When Ni on Ga2O3 (β) is measured, the Schottky barrier for electrons is 1.3 eV (Si-doped layer, ideality factor 1.07, J-V). r²SCAN with HSE06 band edges predicts that β-Ga2O3 (-201) covered by Ni (remark: this method failed its lab check) has an Ec − EF at the interface of 0.89 eV and an EF − Ev at the interface of 3.30 eV.

DFT (r2SCAN) predicts that Au-197 Moessbauer spectrometry of orthorhombic LaRhAu (space group Pmma) has a quadrupole splitting ΔEQ of Au of 3.60 mm/s, a gold electric field gradient (Vzz) of 29.8 ×10²¹ V/m² and an EFG asymmetry parameter η at the Au site of 0.94.

r²SCAN with HSE06 band edges predicts that a S dopant on a N site in triclinic Ba4TiN4 (space group P-1) (site 2i at 0.08 0.64 0.14, in equilibrium with the phases into which the crystal would decompose) (remark: further charges may be stable) has an E_form at the VBM (q = +1) of 0.19 eV and an E_form at the VBM (q = 0) of 1.47 eV.

r²SCAN + SOC predicts that LiSrCrF6 (space group P312) has an anisotropy constant K of 0.0029 MJ/m³ and an E_MAE of 0.0022 meV per magnetic atom.

r²SCAN+rVV10 shifted to the HSE06 gap predicts that triclinic BiRuO5 (space group P1) has an α_dir(589 nm) of 24 per μm.

r²SCAN + SOC gives monoclinic Sr2GaGeN (space group P21/m) (remark: The undoped crystal's own electrons and holes change the coefficient by 10 μV/K or more up to 10¹⁸ per cm³ at 300 K, up to 10¹⁹ at 600 K and up to 10²⁰ at 900 K, and the second set's often at heavier doping and lower temperature too. Those values hang on the gap, and on giving electrons and holes the same relaxation time. r2SCAN usually makes a gap too narrow. HSE06 gives these bands a gap of 0.50 eV) a thermoelectric power of the undoped crystal along its least conducting principal axis at 300 K of -20 μV K⁻¹.

DFT (r2SCAN) gives tetragonal Cu3MnSe4 (space group I-42m) a C66 of 20.0 GPa.

r²SCAN+U predicts that rhombohedral MnPdF6 (space group R-3) has a mean atomic volume of 12.4 Å³/atom.

r²SCAN with HSE06 band edges gives H at an interstitial site in monoclinic Ba2LaTaO6 (space group C2/m) (in the growth that favours it most) a formation energy for EF in the middle of the band gap of 0.70 eV.

DFT (r2SCAN) predicts that orthorhombic MnAl3 (space group Pnma) has a Mn-3d N(EF) per eV per Mn atom of 0.54 and an Al-3p N(EF) per eV per Al atom of 0.19.

DFT (r2SCAN) predicts that monoclinic CsCrP2S7 (space group C2) (at 300 K) has an intragrain lattice thermal conductivity along a for a grain size of 100 nm of 1.4 W/(m K), an intragrain lattice thermal conductivity along b for a grain size of 100 nm of 0.73 W/(m K) and a lattice thermal conductivity along the c axis within a single 100 nm grain of 0.20 W/(m K).

DFT (r2SCAN) predicts that orthorhombic Sr2IrCuAl4 (space group Amm2) has an iridium electric field gradient (Vzz) of 21.8 ×10²¹ V/m², an EFG asymmetry parameter η at the Ir site of 0.11, an unsigned quadrupole coupling constant (QCC) of Ir of 429 MHz and a highest NQR transition frequency for Ir of 215 MHz.